Calculated properties

The point defect Re_Au in purple plague (gold dialuminide) (on 1 of 16 sublattice sites) was studied in r2SCAN meta-GGA (remark: doubtful), where its energy of substitution equals 2.15 eV.
Within HSE06+BSE, a 2D form of monoclinic HfZr3S8 (P2/m) (1L nanosheet) is found to have a binding energy E_b of the lowest-energy direct exciton of 0.621 eV.
Within DFT-LDA, the (1 0 0) surface plane of monoclinic Mn2Fe3 (C2/m) (5.7 Å slab) (remark: doubtful: it includes the strain energy of another functional's geometry) is found to have a surface energy σ of 3.71 J/m^2.
Within r2SCAN meta-GGA, the neutral point defect Va_Se (next to 1 Ag, 2 Bi and 3 Sr) in monoclinic SrAgBiSe3 (P21/m) (supercell of 24 atoms) is found to have an average outward relaxation of the first-neighbor shell around the defect of -0.107 Å and a displacement d_max of the most displaced host atom of 0.575 Å.
Within DFT (PBEsol), the neutral point defect Va_Ti (5-fold site) in tetragonal BaTi4O6 (P4/mmm) (supercell of 33 atoms) is found to have a density of states within about 0.4 eV of the Fermi energy of 0.374 states/eV per atom.
Within r2SCAN meta-GGA, the neutral point defect Ga_Ti in trigonal Ti3Co2Ga3 (P31m) (supercell of 24 atoms) is found to have an average outward relaxation of the first-neighbor shell around the defect of 0.002 Å and a displacement d_max of the most displaced host atom of 0.072 Å.
The point defect Ge_Sn in tetragonal MoSn2 (I4/mcm) (on 1 of 16 sublattice sites) was studied in AM05 (remark: doubtful: it includes the strain energy of another functional's geometry), where its energy of substitution equals 0.16 eV.
Within HSE06 hybrid DFT, tetragonal Mn4Co3Ni (P4/mmm) is found to have a magnetization M of 2.48 μ_B/atom.
The (110) surface of Ba2CdTeO6 (Fm-3m) (5.9 Å film) was studied in DFT (PBEsol), where its electron affinity χ equals 4.65 eV.
Mg2B (P-3m1) was studied in PET-OMat-S (machine-learned potential), where its cell volume per atom equals 15.9 Å^3/atom.
Within DFT (PBEsol), tetragonal Sn4S5 (I4/m) is found to have a density of states within about 0.2 eV of the Fermi energy of 0.409 states/eV per atom, a Hill-averaged shear modulus G_H of 21.50 GPa, a Hill-averaged Young's modulus of 56.84 GPa, an elastic tensor component C11 of 93.61 GPa, an elastic tensor component C12 of 29.31 GPa and an elastic tensor component C13 of 29.58 GPa.
A 2D form of monoclinic TiSnSe4 (P2/c) (2 monolayers) was studied in r²SCAN+D3(BJ), where its cleaving energy equals 0.35 J/m^2.